TM predicts that V(Mg)^{0} in Pd5YMgP2 in P4/mmm (supercell size: 36 atoms, reference: pure elements) (remark: doubtful: it includes the strain energy of another functional's geometry) has a formation energy E_f of 3.20 eV.

r²SCAN gives TiVMoCo in F-43m a DOS within ~0.2 eV of E_F of 0.616 states/eV per atom.

optB88-vdW gives Al(i)^{0} in Al3MgSr in I-4m2 (supercell size: 45 atoms) a DOS within ~0.4 eV of E_F of 0.302 states/eV per atom.

mBEEF predicts that Mg4Ba2Te5S in C2 (remark: doubtful: it includes the strain energy of another functional's geometry) has a ΔH_mix relative to BaMg2S3 (Immm) and BaMg2Te3 (Immm) of 18.83 meV/atom.

r²SCAN gives V(Cl)^{0} (1-fold site) in LiCl2 in P-1 (24-atom supercell, Li-rich conditions) (remark: doubtful: it includes the strain energy of another functional's geometry) a formation energy E_f of -1.05 eV.

HSE06 predicts that V(Ir)^{0} (4-fold site) in Ir6ScSi4 in P-6m2 (supercell size: 33 atoms) has a DOS within ~0.4 eV of E_F of 0.220 states/eV per atom.

WC gives NiCo4Ru (110) in Amm2 (d_slab = 5.3 Å) (remark: doubtful: it includes the strain energy of another functional's geometry) a specific surface energy of 3.39 J/m^2.

PBEsol predicts that SnCa2Se4 (010) in Pbam (d_slab = 11.7 Å) has an electron affinity (EA) of 4.62 eV.

r²SCAN gives AgLi2NaI4 (100) in I-42m (d_slab = 9.9 Å) (remark: doubtful: it includes the strain energy of another functional's geometry) a specific surface energy of 0.32 J/m^2.

PBEsol gives P substituting for N (next to 3 Hf and 3 Sc) in Sc4Hf3TaN8 in R-3m (1 in 16) a DOS within ~0.4 eV of E_F of 0.258 states/eV per atom.

r²SCAN predicts that C(i)^{0} in W5Ti3 in C2/m (supercell size: 24 atoms) has a largest displacement of a host atom of 0.253 Å.

PET-OMat-S (machine-learned potential) predicts that NbMoCr3C2 in Cm has an isotropic shear modulus μ (Hill approximation) of 112.0 GPa, a modulus of elasticity (Hill average) of 296.9 GPa, a highest Gamma-point phonon wavenumber of the calculated cell of 587.2 cm^-1, a ΔH_mix relative to Mo2Cr3C2 (C2/m) and Nb2Cr3C2 (C2/m) of 8.324 meV/atom, a ν_VRH of 0.325 and a v_L (polycrystal) of 7.320 km s⁻¹.